Computed values

La2Al2I [P6_3/mmc, #194], neutral La(Al) center, 30-atom cell, from the pure elements; PBEsol; formation energy E_f: 2.57 eV
MgZnO2 [P3m1, #156], neutral Mg(Zn) center (site 1 of 3), 36-atom cell, from the pure elements; PBE; formation energy E_f: -2.47 eV
B1 hafnium nitride, neutral v(Hf) center, 32-atom cell, N-rich; PBE (remark: doubtful: it includes the strain energy of another functional's geometry); formation energy E_f: -2.04 eV
PbB2SnO6 [R-3], neutral Pb-on-Sn antisite, 40-atom cell, from the pure elements; SCAN (remark: doubtful: it includes the strain energy of another functional's geometry); formation energy E_f: 3.02 eV
GaAl5Sb6 [P3m1], neutral Li interstitial, 36-atom cell, from the pure elements; r²SCAN; formation energy E_f: 0.46 eV
InGaN2 [P3m1, #156], neutral v(In) center, 36-atom cell, from the pure elements; PBEsol; formation energy E_f: 6.18 eV
HfTiN2 [P-6m2, #187], neutral H(i) center, 36-atom cell, from the pure elements; PBEsol; formation energy E_f: 0.71 eV
Hg2ZnS3 [P3m1, #156], neutral v(Hg) center (site 1 of 2), 24-atom cell, from the pure elements; PET-OMat-S (machine-learned potential); formation energy E_f: 2.28 eV
Cs3Y3N2 [P-62m, #189], neutral v(Cs) center, 24-atom cell, from the pure elements; PBE; formation energy E_f: -0.31 eV
wurtzite zinc sulphide [P6_3mc, #186], neutral v(Zn) center, 36-atom cell, Zn-rich; PBE; formation energy E_f: 4.04 eV
beta-sodium disulfide, neutral v(S) center, 32-atom cell, S-rich; revPBE (remark: doubtful: it includes the strain energy of another functional's geometry); formation energy E_f: 0.47 eV
GeAsSe, neutral Se(Ge) center (site 1 of 2) in a sheet, 24-atom cell, from the pure elements; PBEsol (remark: doubtful: it includes the strain energy of another functional's geometry); formation energy E_f: 1.78 eV
Hg2SSe [P3m1, #156], neutral Se(S) center, 36-atom cell, from the pure elements; WC (remark: doubtful: it includes the strain energy of another functional's geometry); formation energy E_f: -0.04 eV
Li2ZrN2 [P-3m1], neutral N vacancy, 45-atom cell, from the pure elements; PBE; formation energy E_f: 3.81 eV
MgCdZn2O4 [Pm], neutral Mg vacancy, 32-atom cell, from the pure elements; PBEsol; formation energy E_f: 7.90 eV
RuIrCo [P3m1, #156], neutral v(Ir) center, 27-atom cell, from the pure elements; LDA; formation energy E_f: 2.49 eV